Relaxed structures from a DFT study of vanadium (V, which isn't a vacancy) on Ga's site in GaAlAs2 (P-4m2)

They can include metastable forms and reference structures, such as a clean host or a free molecule. Learned potentials proposed many of the starting structures, and made any amorphous part.

A periodic cell (Al12As24Ga11V, net moment 2 μB), relaxed in HSE06:
48
Lattice="-4.0142 -8.0284 -5.6691 4.0142 -8.0284 5.6691 -8.0284 4.0142 5.6691" pbc="T T T"
V -4.015 -8.028 -5.645
Al -6.027 -6.013 -2.827
As -2.009 -12.049 -1.425
As -6.021 -8.029 -1.428
As -2.004 -8.025 -1.433
As -6.02 -4.008 -1.422
As -2.006 -4.004 -1.425
Ga -4.009 -8.027 -0.009
Ga -8.023 -4.016 0.002
Ga -4.011 -4.011 0
As -0.001 -14.022 1.431
As -4.008 -10.033 1.409
As -0.002 -10.031 1.417
As -8.026 -6.027 1.416
As -4.012 -6.022 1.413
As -0.002 -6.029 1.415
As -8.026 -2.007 1.419
As -4.015 -2.005 1.419
As -0.001 -2.036 1.432
Al -6.012 -10.038 2.823
Al -2.009 -10.036 2.832
Al -10.029 -6.029 2.837
Al -6.018 -6.021 2.826
Al -2.008 -6.021 2.83
Al -10.03 -1.995 2.835
Al -6.019 -2.011 2.83
Al -2.013 -2.017 2.842
As -6.021 -12.045 4.241
As -6.017 -8.029 4.231
As -2.012 -8.029 4.237
As 2.004 -8.028 4.245
As -6.021 -4.017 4.238
As -2.014 -4.022 4.248
As -6.018 -0.002 4.233
Ga -8.024 -8.016 5.653
Ga -4.015 -8.032 5.663
Ga -0.01 -8.029 5.667
Ga -8.028 -4.015 5.659
Ga -4.018 -4.016 5.671
Ga -0.002 -4.014 5.666
Ga -8.022 -0.013 5.656
Ga -4.014 -0.003 5.662
As -4.017 -6.026 7.081
As 0 -6.021 7.085
As -4.013 -2.007 7.085
Al -6.022 -6.02 8.494
Al -2.006 -6.023 8.493
Al -6.022 -2.006 8.494

A periodic cell (Al12As24Ga11V, charge -1, net moment 3 μB), relaxed in HSE06:
48
Lattice="-4.0142 -8.0284 -5.6691 4.0142 -8.0284 5.6691 -8.0284 4.0142 5.6691" pbc="T T T"
Al -2.038 -10.065 -2.822
Al -6.028 -5.995 -2.815
Al -2.036 -5.975 -2.82
As -1.997 -8.017 -1.454
As -1.997 -12.07 -1.42
As -6.028 -8.024 -1.426
As -6.017 -3.993 -1.402
As -1.987 -3.985 -1.403
Ga -0.01 -12.081 0.034
Ga -3.999 -8.009 -0.029
Ga -0.013 -8.028 -0.001
V -11.921 -4.005 -0.019
Ga -8.033 -4.002 -0.014
Ga -4.001 -3.999 0.006
Ga 0.001 -3.978 0.041
As -3.993 -10.014 1.379
As 0.002 -10.039 1.404
As -8.052 -6.016 1.42
As -4.021 -6.017 1.42
As -0.003 -6.022 1.411
As -8.058 -2 1.421
As -4.023 -2.001 1.432
As -0.029 -14.04 1.485
As -0.031 -2.009 1.477
Al -5.994 -10.031 2.786
Al -2.004 -10.035 2.826
Al 1.994 -10.014 2.839
Al 1.995 -6.058 2.841
Al -6.039 -6.03 2.831
Al -2.009 -6.03 2.834
Al -6.041 -1.997 2.829
Al -2.013 -2.027 2.857
As -5.918 -12.044 4.112
As -6.044 -8.044 4.235
As -2.013 -8.037 4.243
As 2.035 -8.041 4.244
As -6.035 -4.014 4.233
As -6.035 0.009 4.243
As -2.03 -4.035 4.262
Ga 0.036 -8.049 5.624
Ga -4.03 -8.031 5.653
Ga -4.032 -4.032 5.677
Ga 0.004 -4.029 5.666
Ga -4.023 0.001 5.666
As 0.019 -6.054 7.06
As -4.025 -6.038 7.091
As -4.023 -2.011 7.083
Al -1.98 -6.034 8.459

A periodic cell (Al12As24Ga11V, charge -2, net moment 4 μB), relaxed in HSE06:
48
Lattice="-4.0142 -8.0284 -5.6691 4.0142 -8.0284 5.6691 -8.0284 4.0142 5.6691" pbc="T T T"
Al -5.978 -5.996 -2.854
Al -2.018 -10.07 -2.821
Al -2.029 -5.981 -2.822
As -1.997 -12.083 -1.421
As -6.015 -8.015 -1.438
As -1.995 -8.024 -1.45
As -6.001 -3.996 -1.414
As -1.961 -3.976 -1.414
Ga -0.022 -12.107 0.048
Ga -8.015 -8.033 0.002
Ga -3.997 -8.013 -0.02
Ga -0.013 -8.026 -0.001
Ga -8.024 -4.001 -0.02
Ga -3.984 -3.988 -0.016
Ga 0.02 -3.956 0.049
As -4.007 -10.024 1.392
As -0.008 -10.046 1.385
As -8.031 -6.017 1.422
As -4.016 -6.003 1.412
As -0.019 -6.011 1.391
As -8.04 -2.002 1.433
As -4.001 -2.002 1.429
As 0.022 -14.077 1.457
As 0.03 -1.994 1.472
Al -5.999 -10.077 2.832
Al -2.002 -10.034 2.825
Al 1.976 -10.007 2.826
Al 1.975 -6.056 2.822
Al -6.027 -6.038 2.834
Al -2.012 -6.029 2.836
Al -6.018 -1.99 2.831
Al -1.964 -2.009 2.827
As -5.97 -12.044 4.23
As -6.055 -8.05 4.239
As -2.053 -8.036 4.244
As 1.93 -8.03 4.191
As -6.03 -4.014 4.234
As -2.03 -4.023 4.249
As -6.014 0.015 4.244
Ga -0.001 -8.042 5.631
Ga -4.051 -8.029 5.668
Ga -4.026 -4.035 5.681
Ga 0.002 -4.034 5.663
As -4.018 -6.032 7.111
As 0.02 -6.047 7.074
As -4.018 -2.019 7.095
Al -1.971 -5.986 8.504
V -4.047 -4.027 11.277

A periodic cell (Al12As24Ga11V, charge -4), relaxed in HSE06 with forces of up to 0.12 eV/Å left:
48
Lattice="-4.0142 -8.0284 -5.6691 4.0142 -8.0284 5.6691 -8.0284 4.0142 5.6691" pbc="T T T"
Al -2.031 -10.038 -2.833
Al -5.977 -6.009 -2.83
Al -2.024 -6.009 -2.83
As -2.024 -12.088 -1.456
As -5.973 -8.016 -1.421
As -1.965 -8.019 -1.448
As -6.054 -3.984 -1.426
As -2.015 -3.973 -1.445
Ga -0.025 -12.14 0.019
Ga -7.99 -8.027 0
Ga -3.93 -8.011 0.038
Ga 0.011 -8.028 0.044
Ga -8.081 -4 0.005
Ga -4.048 -3.977 -0.005
Ga -0.01 -3.923 0.028
As 0.011 -14.123 1.443
As -4.011 -10.062 1.388
As -0.02 -10.085 1.359
As -8.039 -6.015 1.425
As -4.02 -5.965 1.417
As -0.031 -5.977 1.366
As -8.041 -2.002 1.43
As -4.007 -2.021 1.439
As 0.001 -1.931 1.439
Al -5.993 -10.123 2.827
Al -1.996 -10.021 2.817
Al 1.968 -6.076 2.789
Al -6.024 -6.01 2.831
Al -2.001 -6.038 2.833
Al -6.021 -2.018 2.834
Al -1.966 -2.012 2.849
As -6.033 -8.055 4.203
As 2.008 -8.042 4.176
As -6.035 -4.016 4.248
As -2.042 -4.037 4.245
As -6.015 0.016 4.221
As -6.076 -12.051 4.3
As -1.963 -8.037 4.256
Ga -4.002 -8.031 5.653
Ga 0.122 -8.035 5.695
V 3.95 -8.025 5.667
Ga -4.038 -4.034 5.697
Ga -0.03 -4.045 5.669
As -4.012 -6.031 7.089
As 0.026 -6.018 7.084
As -4.019 -2.016 7.08
Al -6.053 -5.987 8.456
Al -1.967 -5.953 8.504

A periodic cell (Al12As24Ga11V, charge -3, net moment 5 μB), relaxed in HSE06:
48
Lattice="-4.0142 -8.0284 -5.6691 4.0142 -8.0284 5.6691 -8.0284 4.0142 5.6691" pbc="T T T"
Al -5.991 -5.985 -2.855
Al -2.011 -10.089 -2.821
Al -2.03 -5.983 -2.838
As -6.037 -8.02 -1.452
As -1.99 -8.03 -1.46
As -1.998 -12.084 -1.409
As -5.98 -3.988 -1.423
As -1.974 -3.981 -1.426
Ga -4.002 -12.06 0.013
Ga -4.009 -8.018 -0.037
Ga -7.978 -4.004 0.001
Ga -3.971 -3.988 0.006
Ga 0.006 -3.962 0.046
Ga -0.026 -12.101 0.06
As 0.006 -14.083 1.443
As -4.019 -10.013 1.376
As -0.025 -10.043 1.399
As -8.035 -6.027 1.422
As -4.024 -6.019 1.399
As -0.026 -6.006 1.391
As -8.033 -1.998 1.433
As -4.004 -1.985 1.414
As 0.026 -2.021 1.491
Al -5.994 -10.064 2.835
Al -2.021 -10.036 2.819
Al 1.972 -10.006 2.828
Al -6.024 -6.031 2.827
Al -2.022 -6.01 2.825
Al 1.972 -6.042 2.822
Al -6.008 -1.999 2.826
Al -1.976 -2.03 2.829
As -5.931 -12.035 4.228
As -6.062 -8.041 4.24
As -2.074 -8.027 4.232
As 1.945 -8.021 4.193
As -6.006 -4.019 4.234
As -2.017 -4.031 4.25
As -6.023 0.01 4.24
Ga -0.011 -8.028 5.615
Ga -4.069 -8.023 5.683
Ga -8.021 -4.011 5.671
Ga -3.992 -4.031 5.706
Ga -4.021 -0.001 5.681
As 0.006 -6.051 7.072
As -4.026 -6.035 7.117
As -4.021 -2.003 7.104
Al -1.975 -5.984 8.51
V -4.01 -4.064 11.283

A periodic cell (Al12As24Ga11V, charge -4, net moment 2 μB), relaxed in HSE06:
48
Lattice="-4.0142 -8.0284 -5.6691 4.0142 -8.0284 5.6691 -8.0284 4.0142 5.6691" pbc="T T T"
Al -2.013 -10.067 -2.812
Al -5.971 -5.997 -2.849
Al -2.019 -5.984 -2.814
As -1.989 -12.093 -1.434
As -6.003 -8.014 -1.437
As -1.991 -8.024 -1.438
As -5.989 -3.988 -1.417
As -1.957 -3.966 -1.429
Ga -7.999 -8.027 0.021
Ga -3.989 -8.017 0.017
Ga -0.001 -8.03 0.03
Ga -8.004 -4 0.001
Ga -3.967 -3.981 0.013
Ga -0.006 -12.137 0.063
Ga 0.035 -3.928 0.058
As -0.039 -10.069 1.376
As -4.02 -10.042 1.384
As -8.037 -6.017 1.428
As -4.026 -6.001 1.411
As -0.045 -5.993 1.378
As -8.041 -2.009 1.441
As -4 -1.994 1.436
As 0.026 -14.12 1.461
As 0.038 -1.951 1.465
Al -5.996 -10.082 2.835
Al -2.016 -10.03 2.822
Al 1.965 -10.024 2.789
Al -6.022 -6.034 2.829
Al -2.018 -6.04 2.83
Al 1.963 -6.042 2.785
Al -6.01 -1.996 2.829
Al -1.95 -2.003 2.825
As 1.863 -8.032 4.119
As -6.047 -8.05 4.232
As -2.06 -8.039 4.249
As -6.023 -4.015 4.232
As -2.014 -4.031 4.226
As -6.003 0.018 4.236
As -5.983 -12.042 4.26
V 3.9 -8.037 5.564
Ga -4.046 -8.033 5.694
Ga 0.005 -8.038 5.661
Ga -4.001 -4.032 5.684
Ga 0.018 -4.041 5.672
As -4.02 -6.021 7.105
As 0.018 -6.041 7.077
As -4.02 -2.019 7.088
Al -1.97 -5.976 8.509

A periodic cell (Al12As24Ga11V, charge +2), relaxed in DD-RSH-CAM:
48
Lattice="-4.0142 -8.0284 -5.6691 4.0142 -8.0284 5.6691 -8.0284 4.0142 5.6691" pbc="T T T"
V -4.017 -8.019 -5.638
Al -6.058 -6.055 -2.834
As -6.043 -4.032 -1.455
As -2.033 -12.02 -1.436
As -6.006 -8.035 -1.421
As -2.016 -8.028 -1.408
As -2.043 -4.026 -1.45
Ga -4.035 -12.018 -0.001
Ga -4.019 -8.036 0.026
Ga -8.003 -4.033 0.05
Ga -4.041 -4.034 -0.003
As -0.003 -1.977 1.339
As -0.006 -14.069 1.359
As -8.024 -6.046 1.431
As -4.009 -6.022 1.424
As -8.019 -1.998 1.412
As -4.022 -2.03 1.42
As -4.026 -10.048 1.454
As 0.013 -10.03 1.45
As 0.02 -6.022 1.45
Al -6.052 -10.013 2.829
Al -2.01 -10.04 2.838
Al -10.015 -5.987 2.829
Al -6.008 -6.018 2.828
Al -2.006 -6.012 2.829
Al -10.004 -2.042 2.825
Al -6.022 -2.026 2.831
Al -2.035 -1.984 2.829
As -5.989 -8.027 4.23
As -1.975 -8.025 4.223
As -6.021 -4.022 4.233
As -1.998 -3.999 4.209
As -6.003 -0.011 4.225
As -6.113 -12.045 4.322
As 2.079 -8.02 4.329
Ga -8.015 -7.968 5.589
Ga -4.007 -4.01 5.637
Ga -8.027 -0.06 5.584
Ga -3.983 -8.026 5.658
Ga -0.039 -8.027 5.736
Ga -8.013 -4.01 5.661
Ga -4.006 -0.007 5.663
As -4.009 -6.012 7.069
As -0.028 -5.987 7.105
As -4.011 -2.019 7.074
Al -5.981 -6.042 8.494
Al -2.045 -6.048 8.501
Al -5.979 -1.969 8.5

A periodic cell (Al12As24Ga11V, charge +2, net moment 2 μB), relaxed in DD-RSH-CAM:
48
Lattice="-4.0142 -8.0284 -5.6691 4.0142 -8.0284 5.6691 -8.0284 4.0142 5.6691" pbc="T T T"
V -4.013 -8.023 -5.618
Al -6.051 -6.023 -2.831
As -2.025 -12.039 -1.423
As -6.009 -8.034 -1.426
As -2.013 -8.033 -1.426
As -6.026 -4.013 -1.43
As -2.027 -4.017 -1.437
Ga -4.01 -8.035 -0.008
Ga -8.012 -4.018 0.005
Ga -4.02 -4.027 -0.013
As -0.021 -13.992 1.434
As -4.024 -10.035 1.449
As 0.002 -10.017 1.443
As -8.017 -6.036 1.424
As -4.01 -6.027 1.431
As -0.001 -6.029 1.434
As 0.02 -2.067 1.415
As -8.027 -2.002 1.422
As -4.015 -2.021 1.424
Al -6.036 -10.027 2.835
Al -2.012 -10.029 2.83
Al -10.012 -6.023 2.828
Al -6.011 -6.021 2.818
Al -2.009 -6.018 2.823
Al -10.02 -2.02 2.822
Al -6.02 -2.019 2.816
Al -2.018 -2 2.818
As -6.007 -8.02 4.241
As -2.006 -8.021 4.244
As -6.019 -4.018 4.236
As -2.006 -4.006 4.235
As -6.004 -0.016 4.231
As -6.03 -12.056 4.262
As 2.016 -8.017 4.268
Ga -8.025 -7.98 5.62
Ga -8.021 -4.01 5.647
Ga -4.014 -4.012 5.642
Ga -8.025 -0.05 5.607
Ga -4.008 -8.017 5.661
Ga -0.017 -8.029 5.677
Ga -0.012 -4.001 5.66
Ga -4.004 -0.015 5.652
As -4.01 -6.009 7.098
As -0.012 -6.012 7.097
As -4.016 -2.017 7.1
Al -6.004 -6.024 8.493
Al -2.012 -6.032 8.496
Al -6.017 -1.997 8.492

A periodic cell (Al12As24Ga11V, charge +1, net moment 1 μB), relaxed in DD-RSH-CAM:
48
Lattice="-4.0142 -8.0284 -5.6691 4.0142 -8.0284 5.6691 -8.0284 4.0142 5.6691" pbc="T T T"
V -4.017 -8.022 -5.633
Al -6.055 -6.033 -2.825
As -2.02 -12.036 -1.434
As -6.01 -8.034 -1.428
As -2.018 -8.031 -1.43
As -6.018 -4.018 -1.438
As -2.017 -4.017 -1.449
Ga -4.025 -12.027 -0.001
Ga -4.014 -8.033 0.013
Ga -8.006 -4.027 0.017
Ga -4.014 -4.022 -0.004
As -0.015 -14.018 1.41
As -4.018 -10.041 1.443
As 0.004 -10.023 1.436
As -8.015 -6.035 1.428
As -4.005 -6.021 1.42
As 0.007 -6.032 1.432
As -8.018 -2.004 1.413
As -4.019 -2.016 1.418
As 0.003 -2.034 1.391
Al -6.037 -10.024 2.833
Al -2.007 -10.035 2.84
Al -10.017 -6.012 2.83
Al -6.006 -6.019 2.829
Al -2.006 -6.019 2.832
Al -10.012 -2.024 2.824
Al -6.019 -2.022 2.828
Al -2.026 -1.999 2.832
As -6.008 -8.025 4.23
As -2.006 -8.026 4.235
As -6.024 -4.019 4.231
As -2.005 -4.009 4.224
As -6.008 -0.014 4.225
As -6.033 -12.048 4.275
As 2.011 -8.016 4.276
Ga -8.023 -7.984 5.626
Ga -8.024 -0.045 5.621
Ga -4.01 -8.023 5.666
Ga -0.029 -8.029 5.692
Ga -8.025 -4.013 5.657
Ga -4.015 -4.013 5.65
Ga -4.01 -0.003 5.665
As -4.012 -6.012 7.084
As -0.02 -6.005 7.095
As -4.01 -2.015 7.08
Al -6.003 -6.027 8.494
Al -2.026 -6.038 8.503
Al -6.002 -1.987 8.492

A periodic cell (Al12As24Ga11V, net moment 2 μB), relaxed in DD-RSH-CAM:
48
Lattice="-4.0142 -8.0284 -5.6691 4.0142 -8.0284 5.6691 -8.0284 4.0142 5.6691" pbc="T T T"
V -4.013 -8.022 -5.653
Al -2.006 -10.047 -2.829
Al -6.028 -6.009 -2.828
As -2.005 -12.052 -1.429
As -6.017 -8.027 -1.437
As -2.005 -8.026 -1.444
As -6.025 -4.007 -1.424
As -2.001 -4.001 -1.428
Ga -4.007 -8.025 -0.009
Ga -8.027 -4.016 0.003
Ga -4.01 -4.011 -0.002
As 0.001 -14.025 1.449
As -4.009 -10.031 1.417
As 0.001 -10.034 1.412
As -8.028 -6.027 1.429
As -4.01 -6.019 1.419
As 0.001 -6.025 1.42
As -8.031 -2.002 1.421
As -4.012 -2.008 1.427
As 0.001 -2.031 1.438
Al -6.017 -10.039 2.82
Al -2.004 -10.038 2.828
Al 2.001 -10.034 2.826
Al -6.016 -6.023 2.83
Al -2.006 -6.022 2.832
Al -10.029 -1.991 2.84
Al -6.023 -2.008 2.828
Al -2.007 -2.018 2.842
As -6.01 -12.042 4.226
As -6.023 -8.035 4.228
As -2.011 -8.034 4.231
As 1.996 -8.03 4.229
As -6.023 -4.015 4.231
As -2.018 -4.022 4.244
As -6.019 -0.001 4.23
Ga -8.027 -8.028 5.659
Ga -4.017 -8.026 5.662
Ga -0.006 -8.033 5.662
Ga -8.03 -4.012 5.661
Ga -4.022 -4.024 5.672
Ga -0.002 -4.013 5.666
Ga -8.024 -0.007 5.66
Ga -4.011 0 5.663
As -4.016 -6.029 7.098
As 0.001 -6.024 7.085
As -4.017 -2.008 7.085
Al -1.999 -6.021 8.496
Al -6.022 -2.008 8.496

A periodic cell (Al12As24Ga11V, charge -1, net moment 3 μB), relaxed in DD-RSH-CAM:
48
Lattice="-4.0142 -8.0284 -5.6691 4.0142 -8.0284 5.6691 -8.0284 4.0142 5.6691" pbc="T T T"
Al -2.041 -10.069 -2.818
Al -6.033 -5.991 -2.809
Al -2.036 -5.97 -2.817
As -1.998 -8.017 -1.463
As -1.992 -12.072 -1.422
As -6.028 -8.024 -1.431
As -6.015 -3.989 -1.403
As -1.982 -3.982 -1.405
Ga -0.009 -12.078 0.039
Ga -3.997 -8.009 -0.031
Ga -0.014 -8.025 -0.006
V -11.905 -4.005 -0.026
Ga -8.027 -4.004 -0.008
Ga -3.998 -3.996 0.006
Ga 0.002 -3.983 0.046
As -3.988 -10.014 1.382
As -0.001 -10.034 1.404
As -8.054 -6.019 1.431
As -4.022 -6.016 1.422
As -0.005 -6.027 1.417
As -8.061 -1.997 1.426
As -4.024 -2.002 1.442
As -0.031 -14.026 1.502
As -0.034 -2.023 1.492
Al -5.992 -10.024 2.778
Al -2.001 -10.035 2.825
Al 1.986 -10.015 2.839
Al 1.991 -6.057 2.841
Al -6.036 -6.029 2.83
Al -2.011 -6.029 2.833
Al -6.044 -1.998 2.829
Al -2.015 -2.032 2.864
As -5.885 -12.043 4.087
As -6.049 -8.043 4.229
As -2.017 -8.037 4.237
As 2.018 -8.04 4.233
As -6.032 -4.014 4.228
As -6.039 0.008 4.237
As -2.034 -4.039 4.262
Ga 0.029 -8.053 5.623
Ga -4.034 -8.03 5.651
Ga -4.034 -4.034 5.683
Ga 0.006 -4.028 5.663
Ga -4.025 0.004 5.664
As 0.022 -6.054 7.058
As -4.029 -6.043 7.102
As -4.026 -2.007 7.086
Al -1.975 -6.04 8.452

A periodic cell (Al12As24Ga11V, charge -2, net moment 4 μB), relaxed in DD-RSH-CAM:
48
Lattice="-4.0142 -8.0284 -5.6691 4.0142 -8.0284 5.6691 -8.0284 4.0142 5.6691" pbc="T T T"
Al -5.978 -6.02 -2.858
Al -1.984 -10.068 -2.796
Al -1.992 -5.982 -2.802
As -1.986 -12.083 -1.425
As -6.006 -8.021 -1.444
As -1.999 -8.022 -1.44
As -6.015 -4.005 -1.431
As -1.966 -3.968 -1.42
Ga 0.011 -12.094 0.03
Ga -7.992 -8.029 0.017
Ga -4.002 -8.016 0.001
Ga -0.016 -8.032 0.006
Ga -8.041 -4.002 -0.023
Ga -3.993 -3.995 -0.011
As -0.026 -10.054 1.382
As -4.012 -10.035 1.398
As -8.025 -6.004 1.426
As -4.013 -6.007 1.417
As -0.03 -6.013 1.382
As -8.021 -2.019 1.441
As -3.998 -2.003 1.424
As 0.055 -14.038 1.481
As 0.062 -2.038 1.5
Al -5.999 -10.069 2.837
Al -2.01 -10.026 2.827
Al 1.972 -10.028 2.787
Al -6.017 -6.032 2.83
Al -2.01 -6.037 2.835
Al 1.966 -6.026 2.784
Al -6.002 -1.993 2.836
Al -1.964 -1.998 2.82
As 1.855 -8.025 4.103
As -6.023 -8.041 4.227
As -2.035 -8.035 4.242
As -6.036 -4.014 4.232
As -2.03 -4.02 4.229
As -5.996 0.011 4.24
As -6.028 -12.04 4.252
Ga -4.022 -8.034 5.684
Ga -0.004 -8.034 5.664
V 3.862 -8.048 5.651
Ga -4.031 -4.029 5.674
Ga 0 -4.03 5.658
Ga -7.993 0.044 5.703
As -4.011 -6.022 7.104
As 0.013 -6.033 7.085
As -4.015 -2.02 7.096
Al -1.978 -5.99 8.515

A periodic cell (Al12As24Ga11V, charge -4), relaxed in DD-RSH-CAM:
48
Lattice="-4.0142 -8.0284 -5.6691 4.0142 -8.0284 5.6691 -8.0284 4.0142 5.6691" pbc="T T T"
Al -2.02 -10.037 -2.825
Al -5.977 -5.994 -2.819
Al -2.025 -5.994 -2.816
As -2.015 -12.085 -1.457
As -1.958 -8.014 -1.45
As -5.976 -8.015 -1.433
As -6.055 -3.98 -1.409
As -2.003 -3.965 -1.438
Ga -0.025 -12.147 0.026
Ga -7.985 -8.026 0.003
Ga -3.932 -8.01 0.028
Ga -8.089 -4.002 0.005
Ga -4.037 -3.98 0.001
Ga -0.003 -3.915 0.036
Ga 0.013 -8.027 0.05
As -4.016 -10.056 1.39
As -0.027 -10.09 1.365
As -8.035 -6.014 1.426
As -4.019 -5.976 1.422
As -0.038 -5.972 1.369
As -8.047 -2.003 1.437
As -4.007 -2.012 1.444
As 0.01 -14.107 1.469
As 0.01 -1.936 1.458
Al -5.999 -10.12 2.83
Al -2.003 -10.027 2.82
Al 1.959 -6.066 2.786
Al -6.022 -6.014 2.833
Al -2.002 -6.035 2.837
Al -6.025 -2.018 2.835
Al -1.966 -2.016 2.849
As 1.989 -8.046 4.133
As -6.035 -8.057 4.204
As -1.979 -8.038 4.243
As -6.035 -4.016 4.24
As -2.045 -4.033 4.246
As -6.011 0.012 4.223
As -6.067 -12.066 4.272
Ga -4.005 -8.036 5.654
Ga 0.114 -8.036 5.671
V 3.93 -8.014 5.657
Ga -4.043 -4.034 5.703
Ga -0.022 -4.045 5.664
As -4.001 -6.038 7.09
As 0.042 -6.027 7.074
As -4.023 -2.014 7.086
Al -6.05 -6 8.444
Al -1.948 -5.972 8.497

A periodic cell (Al12As24Ga11V, charge -4, net moment 4 μB), relaxed in DD-RSH-CAM:
48
Lattice="-4.0142 -8.0284 -5.6691 4.0142 -8.0284 5.6691 -8.0284 4.0142 5.6691" pbc="T T T"
Al -1.991 -10.069 -2.79
Al -5.981 -6.014 -2.849
Al -1.992 -5.979 -2.793
As -1.981 -12.095 -1.433
As -6.002 -8.017 -1.442
As -1.991 -8.022 -1.437
As -6.014 -3.995 -1.434
As -1.966 -3.961 -1.423
Ga 0.025 -12.118 0.038
Ga -7.985 -8.021 0.035
Ga -3.991 -8.016 0.026
Ga -0.002 -8.033 0.034
Ga -8.031 -4.002 0.003
Ga -3.991 -3.991 0.009
As -0.05 -10.074 1.374
As -4.019 -10.047 1.387
As -8.036 -6.005 1.436
As -4.022 -6.001 1.412
As -0.054 -5.993 1.37
As -8.028 -2.021 1.446
As -4.003 -2.009 1.429
As 0.048 -14.068 1.486
As 0.051 -1.993 1.497
Al -5.998 -10.072 2.832
Al -2.018 -10.025 2.828
Al -6.015 -6.032 2.828
Al -2.015 -6.048 2.834
Al -6.002 -1.998 2.833
Al -1.965 -1.995 2.83
As 1.85 -8.026 4.047
As -6.013 -8.047 4.22
As -6.037 -4.014 4.224
As -2.022 -4.032 4.209
As -5.992 0.013 4.235
As -6.032 -12.04 4.258
As -2.021 -8.04 4.252
V 3.831 -8.036 5.625
Ga -4.01 -8.041 5.702
Ga 0.042 -8.038 5.686
Ga -4.017 -4.032 5.679
Ga 0.007 -4.034 5.663
Ga -7.984 0.074 5.714
As -4.017 -6.02 7.1
As 0.008 -6.022 7.079
As -4.019 -2.022 7.083
Al -6.068 -6.032 8.431
Al -6.068 -1.999 8.421
Al -1.979 -5.989 8.514

A periodic cell (Al12As24Ga11V, charge -3, net moment 5 μB), relaxed in DD-RSH-CAM:
48
Lattice="-4.0142 -8.0284 -5.6691 4.0142 -8.0284 5.6691 -8.0284 4.0142 5.6691" pbc="T T T"
Al -5.992 -5.994 -2.866
Al -2.004 -10.074 -2.819
Al -2.027 -5.98 -2.844
As -6.019 -8.017 -1.462
As -2.002 -8.017 -1.474
As -1.991 -12.072 -1.426
As -6.008 -3.995 -1.435
As -1.982 -3.978 -1.438
Ga 0 -12.045 0.028
Ga -8.015 -8.027 0.012
Ga -4.002 -8.014 -0.02
Ga -0.006 -8.039 -0.002
Ga -8.021 -3.997 -0.01
Ga -3.986 -3.994 0.002
V 0.007 -0.088 0.09
As 0.01 -13.998 1.433
As -4.012 -10.022 1.376
As -0.018 -10.033 1.405
As -8.042 -6.012 1.42
As -4.025 -6.013 1.406
As -0.037 -6.046 1.403
As -8.033 -2.009 1.44
As -4.006 -1.988 1.411
As 0.008 -2.158 1.523
Al -5.99 -10.038 2.814
Al -2.016 -10.035 2.815
Al 1.982 -9.993 2.834
Al -6.023 -6.014 2.817
Al -2.026 -6.026 2.83
Al 1.97 -6.037 2.813
Al -6.002 -1.996 2.822
Al -1.997 -2.032 2.844
As -5.993 -12.009 4.21
As -6.029 -8.019 4.217
As -2.044 -8.034 4.234
As 1.992 -8.005 4.196
As -6.02 -4.008 4.227
As -2.029 -4.036 4.247
As -6.013 0.011 4.228
Ga 0.019 -8.027 5.628
Ga -4.037 -8.027 5.691
Ga -4.011 -4.032 5.703
Ga 0.013 -4.033 5.677
Ga -8.014 -0.023 5.685
As -4.027 -6.03 7.119
As -0.003 -6.044 7.081
As -4.026 -2.004 7.1
Al -1.988 -5.982 8.514

A periodic cell (Al12As24Ga11V, charge -4, net moment 2 μB), relaxed in DD-RSH-CAM:
48
Lattice="-4.0142 -8.0284 -5.6691 4.0142 -8.0284 5.6691 -8.0284 4.0142 5.6691" pbc="T T T"
Al -5.971 -6.014 -2.851
Al -1.989 -10.064 -2.795
Al -1.994 -5.986 -2.794
As -1.981 -12.095 -1.44
As -5.996 -8.015 -1.441
As -1.99 -8.024 -1.435
As -6.014 -3.997 -1.431
As -1.961 -3.96 -1.432
Ga 0.023 -12.129 0.046
Ga -7.982 -8.025 0.032
Ga -3.986 -8.015 0.033
Ga -0.003 -8.034 0.039
Ga -8.034 -4.001 0.003
Ga -3.984 -3.991 0.009
As -0.054 -10.077 1.371
As -4.021 -10.049 1.395
As -8.032 -6.009 1.434
As -4.02 -5.998 1.421
As -0.055 -5.99 1.367
As -8.031 -2.016 1.449
As -4 -2.01 1.438
As 0.052 -14.09 1.479
As 0.057 -1.976 1.484
Al -5.999 -10.083 2.838
Al -2.015 -10.023 2.828
Al -2.01 -6.051 2.835
Al -6.015 -6.031 2.83
Al -6.003 -1.999 2.834
Al -1.953 -1.991 2.824
As 1.82 -8.029 4.031
As -6.018 -8.048 4.218
As -6.033 -4.015 4.23
As -2.017 -4.027 4.209
As -5.989 0.017 4.226
As -6.046 -12.041 4.28
As -2.021 -8.041 4.257
V 3.797 -8.037 5.605
Ga -4.014 -8.037 5.701
Ga 0.038 -8.037 5.697
Ga -4.01 -4.03 5.676
Ga 0.012 -4.035 5.665
Ga -7.979 0.08 5.715
As -4.015 -6.016 7.1
As 0.012 -6.022 7.088
As -4.016 -2.023 7.088
Al -6.068 -6.033 8.423
Al -6.07 -2 8.416
Al -1.979 -5.974 8.514
